Calculated properties

| formula | space group | case | method | remark | result |
|---|---|---|---|---|---|
| Al(CH3)3* → Al(CH3)2* + CH3* on Al-terminated NiAl(100) | - | - | rev-vdW-DF2 | this method missed its lab check; it probably has a faster way to split; an earlier saddle may be higher | activation barrier from the adsorbed reactant 0.01 eV; energy of the transition state relative to the gas-phase reactant -1.48 eV |
| cleavage of the Zr–O bond by H3PO4 in water for the Zr(OH)2F-OZr(OH)3 cluster model of ZrO2 | - | explicit solvation by 3 further H2O, 1 mol dm⁻³ etchant, mechanism in which the metal first coordinates the new ligand | ωB97M-V/SMD//B3LYP-D4 | this method missed its lab check; includes the metal's uptake of water; the metal may hold too few waters; forms with a further bridge, which can be much lower, were left out | Gibbs energy of the reactant complex relative to the separated reactants (25 °C) -91.6 kJ/mol; Gibbs energy of the first transition state relative to the separated reactants (Zr-O forms, 25 °C) -91.4 kJ/mol; Gibbs energy of the first intermediate relative to the separated reactants (with the bond whole and a new group other than water on the metal, 25 °C) -133.0 kJ/mol; Gibbs energy of the second transition state relative to the separated reactants (H transfer, 25 °C) -114.6 kJ/mol; Gibbs energy of the second intermediate relative to the separated reactants (with the bond whole and a new group other than water on the metal, 25 °C) -124.9 kJ/mol; Gibbs energy of the third transition state relative to the separated reactants (Zr-O breaks, 25 °C) -89.7 kJ/mol |
| α-quartz SiO2 | P3221 | aluminum–carbon defect pair (Al_Si–C_O), ground-state configuration in each charge state | r2SCAN | depends on the cell's size; not checked against measurements | lowest principal value of the elastic dipole (positive if it expands the crystal) (charge +1, Fermi level at the valence band top) -17.5 eV; middle principal value of the elastic dipole (positive if it expands the crystal) (charge +1, Fermi level at the valence band top) 6.8 eV; highest principal value of the elastic dipole (positive if it expands the crystal) (charge +1, Fermi level at the valence band top) 12.3 eV |
| cassiterite (SnO2) | - | aluminum–zinc defect pair (Al_Sn–Zn_Sn), charge -2, spin 1/2, about Cs symmetry, nucleus: Al with 6 O at 1.88 to 2.01 Å, part of the defect, 2.01 Å from the atom with the most spin | HSE06 | the isotropic part lacks core polarization | isotropic ²⁷Al hyperfine coupling a -17.0 MHz; axial ²⁷Al hyperfine coupling b (A∥ = a + 2b) 1.06 MHz |
| bare Co(0001) surface | - | reaction Br* + H* → HBr (ligand's removal by adsorbed hydrogen; following HBr → Br* + H*), periodic surface cell, 0.84 nm² | transition-state theory on RPBE//r²SCAN+rVV10 | not checked against measurements; a higher saddle may lie on the way; a lower path may exist | log10 of the rate constant of crossing the barrier in s⁻¹ (100 °C) -9.1; log10 of the rate constant of crossing the barrier in s⁻¹ (200 °C) -4.1; log10 of the rate constant of crossing the barrier in s⁻¹ (300 °C) -0.8; log10 of the rate constant of crossing the barrier in s⁻¹ (400 °C) 1.5 |
| amorphous InGaZnO4 of low density (4.75 g/cm³) | - | O atom (neighbours Ga at 1.83 Å (which has 4 O), Ga at 1.87 Å (4 O), In at 2.36 Å (6 O)), defect-free, quenched sample 8, rearranged to a lower form, 1 eV broadening, energy scale calibrated to ZnO's measured peak | LAK with a full core hole on r²SCAN geometries | not checked against measurements; a learned potential made the glass | peak cross-section of the O K-edge absorption (1st of 2 peaks) 1.02 Mb; peak cross-section of the O K-edge absorption (2nd of 2 peaks) 0.61 Mb |
| Au at an Ru site in a-Ru50Ti50 | - | mean of the per-site values | RPBE on r²SCAN geometries | not checked against measurements; a learned potential made the glass | substitution energy (against bulk Au and bulk Ru) 0.21 eV |
| clean (101)-oriented anatase-type TiO2 surface | - | surface Ti atom (bonded to 6 O, and to O of the adsorbate; 1.4 Å below the adsorbate-free surface's top heavy atom) beside adsorbed atomic O, adsorption density 0.86 nm⁻² | r²SCAN+rVV10 | - | shortest bond length Ti-O 1.94 Å; longest bond length Ti-O 2.08 Å; bond length Ti-O (to the adsorbate) 2.02 Å |
| fluorinated (001)-oriented m-HfO2 slab with 7.6 bridge-bonded F atoms per nm² | - | O atom (bonded to C, and to Hf of the surface; accepting an H bond from O) of intact adsorbed acetylacetone (enol), adsorption density 0.95 nm⁻² | r²SCAN on r²SCAN+rVV10 geometries | one of several forms of this termination; the surface is metastable, as it has a lower form | Bader charge of O (ground state) -1.24 e; Bader charge of O (with the core hole, counting its charge) -0.75 e; adsorbate's gain of Bader electrons with the core hole (which overstates the charge transfer) 0.13 |
| hexagonal Si | P63/mmc | hexagonal-diamond structure, in shear on (0001) along [2-1-10], other stresses relaxed | r2SCAN | - | stiffness of the softest long-wavelength acoustic wave (at 24.5% shear strain) 4.6 GPa |
| gas-phase ligand exchange Rh(acac)(cod) + AlI3 → Rh(cod)I + Al(acac)I2 | - | acac: acetylacetonate, cod: 1,5-cyclooctadiene | transition-state theory with Eckart tunneling on r²SCAN-D4//ωB97X-D3(BJ) | not checked against measurements; a far lower saddle may exist; overstated, as the saddle lies below the reactants; another path may be far faster | log10 of the rate constant in cm³ molecule⁻¹ s⁻¹ (100 °C, high-pressure limit) -12.7; log10 of the rate constant in cm³ molecule⁻¹ s⁻¹ (200 °C, high-pressure limit) -13.5; log10 of the rate constant in cm³ molecule⁻¹ s⁻¹ (300 °C, high-pressure limit) -14.0; log10 of the rate constant in cm³ molecule⁻¹ s⁻¹ (400 °C, high-pressure limit) -14.4 |
| COH* → CO* + H* on Si-terminated ZrSi2(021) (c < a < b) | - | - | harmonic transition-state theory on optB88-vdW//rev-vdW-DF2 | the same calculation in rev-vdW-DF2 missed its lab check on barriers | log10 of the forward rate constant in s⁻¹ (200 °C) 8.7; log10 of the forward rate constant in s⁻¹ (300 °C) 9.3; log10 of the forward rate constant in s⁻¹ (400 °C) 9.8; log10 of the backward rate constant in s⁻¹ (300 °C, per site at unit coverages) 0.1 |
| near-interface Si DB (back bonds to 2 Si + 1 O) in HfO2/SiO2/Si(001) model 2 | - | 0.5 Å into the Si from interface 4, the lower (001) face of Si against SiO2, total charge 0, reaction: Si-H → H in one of that atom's back bonds | r²SCAN + transition-state theory with a kT/h prefactor | one path at one site in one model; the same calculation in HSE06 missed its lab check | log10 of the zero-point-corrected forward rate per second (at 125 °C) -11.0; log10 of the zero-point-corrected forward rate per second (at 400 °C) -1.0 |
| Pca2₁ HfO2 with 6.25% Lu on cation sites, compensated by vacancies on 1.56% of O sites | - | single-domain (001) epitaxial film at +2% in-plane biaxial strain, single Hf30Lu2O63 SQS, 1 ∥ long axis, 3 ∥ polarization defined relative to the fluorite phase | PBEsol | not checked against measurements | piezoelectric constant e33 -1.83 C/m²; piezoelectric constant e31 -2.60 C/m²; piezoelectric constant e32 -1.63 C/m²; piezoelectric constant e15 -0.52 C/m²; piezoelectric constant e24 0.45 C/m² |
| diamond-cubic Ge | Fd-3m | S on Ge's site, at the measured lattice, charge +1, Td symmetry | RPBE | the cell may be too small | mean distance from S to 4 Ge neighbours (for the defect's S, 64-site cell, one k-point) 2.508 Å |
| aqueous SiF3-OSiH3 + OH⁻ reaction (Si–O cleavage, SiO2 cluster model) | - | no further explicit waters, etchant at 1 mol/L, associative path | r²SCAN-D4/SMD//B3LYP-D4 | this method missed its lab check; with so few waters the separated reactants lie too high, so the etchant seems too reactive | Gibbs energy of the reactant complex relative to the separated reactants (25 °C) 13.2 kJ/mol; Gibbs energy of the intermediate relative to the separated reactants (adduct, 25 °C) -137.9 kJ/mol; Gibbs energy of the second transition state relative to the separated reactants (Si-O breaks and H transfer, 25 °C) -52.9 kJ/mol; Gibbs energy of the product complex relative to the separated reactants (25 °C) -99.0 kJ/mol |
| the reaction Si3H8* → SiH3SiHSiH3* + H* on Si-terminated tetragonal MoSi2(112) precovered with 2.4 (CH3)3CN per nm² | - | 1.65 nm² cell | harmonic transition-state theory on optB88-vdW//rev-vdW-DF2 | the same calculation in rev-vdW-DF2 missed its lab check on clean surfaces' barriers; the layer rearranges into a higher form than its reference, and a lower one may exist; the barrier may be too low, as DFT didn't follow the whole path | log10 of the backward rate constant in s⁻¹ (300 °C, per site at unit coverages) -1.2 |
| GaN(10-10) surface passivated with one fluorine atom on every top-layer gallium and one hydrogen atom on every top-layer nitrogen | - | etch step *GaF + *NH + HF(g) → *GaF-F + *NH-H (HF splitting its H-F bond over GaF and NH), supercell cross-section 0.99 nm² | transition-state theory on RPBE//r²SCAN+rVV10 | not checked against measurements | log10 of the rate of crossing the barrier in s⁻¹ (from the gas at 1 Torr, per free site, 25 °C) -26.0; log10 of the rate of crossing the barrier in s⁻¹ (from the gas at 1 Torr, per free site, 250 °C) -13.9; log10 of the rate of crossing the barrier in s⁻¹ (from the gas at 1 Torr, per free site, 600 °C) -7.4; log10 of the rate constant of crossing the barrier in s⁻¹ (from the adsorbed state, 25 °C) -18.7 |
| α-Al2O3 (surface orientation (1-102), no adsorbates) | - | ordered monolayer of the phosphonic acid C18H39O3P (R-PO(OH)2 → RPO3H* + H*, R = octadecyl, H* on a surface anion) | r²SCAN+rVV10 on rev-vdW-DF2 geometries | this kind of calculation missed its lab check; at one density or more, protons moved, so the layer isn't quite the equation's product | packing density with the lowest energy per molecule (out of 2.74 and 4.11) 4.11 molecules/nm² |
| elementary step NH2* + O* → NH* + OH* on Hf/N-terminated HfN(100) | - | - | optB88-vdW//rev-vdW-DF2 | the same calculation in rev-vdW-DF2 missed its lab check | activation barrier from the separately adsorbed reactants 0.52 eV |
| Al7BN8 | Cm | interstitial Si, an ordered alloy | DD-RSH-CAM | a lower state may be missing; not converged with the cell's size; this method missed its lab check | transition level above valence band (+2/+1) 3.80 eV; transition level below conduction band (+2/+1) 2.09 eV; transition level above valence band (+1/0) 4.09 eV; transition level below conduction band (+1/0) 1.80 eV; transition level above valence band (0/-1) 4.45 eV; transition level below conduction band (0/-1) 1.44 eV |
| rutile GeO2 | P42/mnm | substitutional palladium impurity at the germanium site, spin-polarized, total moment 0 μB at charge state 0 and 1 μB at charge state -1 | HISS | such values missed their lab check | vertical emission energy if radiative (electron capture at charge 0) 0.54 eV; vertical photoionization energy (electron release from charge -1) 2.93 eV; vertical emission energy if radiative (hole capture at charge -1) 2.10 eV; vertical photoionization energy (hole release from charge 0) 4.50 eV |
| surface reaction Ir(acetylacetonate)* + H* → Ir* + acetylacetone* on Ir(211) | - | Hacac: acetylacetone (enol), acac: acetylacetonate | RPBE//rev-vdW-DF2 | the saddle is only one stage's, and another may be higher; DFT didn't follow the whole path | activation barrier from the separately adsorbed reactants 1.54 eV |
| cubic BAs | F-43m | C_B at the (111) CTB, rotation-type twin, total supercell charge +1 | r²SCAN (VASP) | not checked against measurements; uncertain by about 0.005 eV from the potential step across the fault | segregation energy (on the site nearest the fault plane, negative if bound, from the side of the polar fault on which the guest's energy is lower) 0.009 eV |
| AlFI2* → AlI2* + F* step on Al-terminated D0₂₃-ZrAl3(110) | - | - | harmonic transition-state theory on RPBE//rev-vdW-DF2 | - | log10 of the forward rate constant in s⁻¹ (200 °C) 8.9; log10 of the forward rate constant in s⁻¹ (300 °C) 9.7; log10 of the forward rate constant in s⁻¹ (400 °C) 10.2; log10 of the backward rate constant in s⁻¹ (300 °C, per site at unit coverages) 10.6; log10 of the reaction probability per collision from the gas (300 °C) 0.0 |
| amorphous 1:4:1 indium-gallium-zinc oxide | - | Zn atom (bonded to 4 O; 2.42 Å from the defect) at an O vacancy holding two H (charge +2; as one H on metal and a hydroxyl; the missing O was bonded to 2 Ga and 1 Zn; nearest metals Ga at 1.9 Å, Ga at 2.2 Å, Zn at 2.6 Å, Ga at 3.0 Å and Ga at 3.6 Å) | HSE06 on r²SCAN geometries | such values missed their lab check; a learned potential made the glass | quadrupole coupling C_Q of ⁶⁷Zn 22.1 MHz |
| the reaction Mo((CH3)3CN)2Cl2(g) + SiH4(g) → Mo(s) + 2 CH3C(CH2)CH3(g) + SiCl2(g) + 3 H2(g) + N2(g) | - | - | rev-vdW-DF2 | this method missed its lab check, putting depositions too far uphill | electronic reaction energy 2.74 eV; reaction free energy with each gas at 1 bar (200 °C) -1.20 eV; reaction free energy with each gas at 1 bar (300 °C) -1.91 eV; reaction free energy with each gas at 1 bar (400 °C) -2.63 eV |
| Ru(0001) surface with a 1/4 ML p(2×2) oxygen adlayer in hcp hollow sites | - | N atom (bonded to H, C and Si; donating an H bond to O; one of 2 alike) of intact adsorbed SiH2(NHtBu)2, adsorption density 0.57 nm⁻² | r²SCAN ΔSCF on r²SCAN+rVV10 geometries | not checked against measurements; at best metastable, as a reacted form is lower | core-level N 1s binding-energy shift (relative to N bonded to H, C and Si in gaseous SiH2(NHtBu)2, after adding the adsorbate-free surface's work function) -0.55 eV; initial-state part of the N 1s shift (relative to N bonded to H, C and Si in gaseous SiH2(NHtBu)2, after adding the adsorbate-free surface's work function) 1.40 eV; final-state (screening) part of the N 1s shift (relative to N bonded to H, C and Si in gaseous SiH2(NHtBu)2, after adding the adsorbate-free surface's work function) -1.95 eV |
| second transition state in the aqueous cleavage of the Hf-N bond of Hf(NH2)3-NHHf(NH2)3 (a cluster model of a nitrogen-rich nitride of Hf) by HF2⁻ | - | 3 further explicit waters, etchant at 1 mol/L, a path on which the metal first binds the new group; at this point: H transfer | B3LYP-D4/C-PCM | - | Hf-N distance (bond to the leaving group) 2.252 Å; magnitude of the imaginary frequency 1140 cm-1 |
| hexacoordinate site on the (100) face of ScF3 | - | ligand transfer F* + Al(CH3)3 → CH3* + AlF(CH3)2, which hands CH3 to a top Sc atom (originally bonded to 6 F), 1.62 nm^2 surface supercell | transition-state theory on ωB97M-V//r²SCAN+rVV10 | r2SCAN+rVV10 missed its lab check on barriers; a higher saddle may lie on the way; a lower path may exist; the products lie above the transition state | log10 of the rate constant of crossing the barrier in s⁻¹ (from the adsorbed state, 150 °C) 5.8; log10 of the rate constant of crossing the barrier in s⁻¹ (from the adsorbed state, 250 °C) 6.9; log10 of the rate constant of crossing the barrier in s⁻¹ (from the adsorbed state, 350 °C) 7.7 |
| bare Al(111) surface | - | one impact of a neutral 25 eV Ar atom, incident perpendicular to a 0 K slab, targeted 0.1 Å from the uppermost Al atom, undeflected path passing 0.10 Å from a top Al atom and 1.54 Å from one 2.5 Å below the top | r²SCAN molecular dynamics | one trajectory, not a mean | greatest depth of the Ar (below the host's highest atom, negative above it) -0.72 Å; closest approach of the projectile to any Al atom 1.51 Å; greatest recoil energy of any of the slab's Al atoms 17.80 eV |
| interstitial O in amorphous Ga-Zn oxide (Ga:Zn = 1:2) | - | charge -1, with O bonded to Zn at 1.93 Å, Zn at 1.98 Å, Zn at 2.00 Å | r2SCAN | a learned potential made the glass | Bader charge of that O -1.09 e |